First-principles data

PBEsol+D3(BJ) predicts that RbKMg2BiSb in C2 has a calculated Eg of 0.8 eV.

rev-vdW-DF2 predicts that tetragonal MgO6Sn5 in P4mm, #99 (at 6 GPa) (remark: doubtful: the gap is so narrow that the bands may be crossed or inverted) has a calculated Eg of 0.1 eV.

DFT-HSE06 gives monoclinic Cd2MgS3 in Cc, #9 a calculated Eg of 2.7 eV.

optPBE-vdW predicts that tetragonal IrRu2Ti3 in I4/mmm, #139 (+2.4% biaxial strain in the (001) plane, other dimensions held) has a calculated Eg of 0.0 eV.

DFT-PBEsol gives LaMn2Si2N in Cmmm a calculated Eg of 0.0 eV.

TASK predicts that C18H8S4 in P21/c has a calculated Eg of 2.4 eV.

DFT-HSE06 gives Hf4CN3 in Cmmm a calculated Eg of 0.0 eV.

DFT-HSE06 predicts that trigonal NbPb2S5Se in P3m1, #156 has a calculated Eg of 0.0 eV.